First-principles data

When PrMg3Ru (space group P21/m, monoclinic) (non-spin-polarized) is calculated with r²SCAN, the crystal density is 4.55 g cm⁻³ and the density of states at the Fermi energy is 0.663 per eV per atom.

When alpha-lithium nitride is calculated with r²SCAN, the crystal density is 1.33 g cm⁻³ and the E_coh is 2.83 eV/atom. Experimentally, it has a density of 1.27 g/cm³ (hexagonal, 298 K).

When MgCd3Se4 (space group Pmn21, orthorhombic) is calculated with r2SCAN+rVV10, the crystal density is 5.06 g cm⁻³, the energy above the lowest-energy combination of other phases is 6 meV/atom and the E_coh is 2.98 eV/atom.

When Mo2C (space group Pbcn) is calculated with r²SCAN, the crystal density is 9.09 g cm⁻³, the energy above the lowest-energy combination of other phases is -27 meV/atom, the E_coh is 6.42 eV/atom and the density of states at the Fermi energy is 0.52 per eV per atom. In the lab, Mo2C (Pbcn) shows a density of 9.18 g/cm³ (orthorhombic, 298 K). In the lab, Mo2C (β, hexagonal, P63/mmc) shows a cohesive energy of 7.18 eV per atom (atomization energy from thermochemical data at 298 K).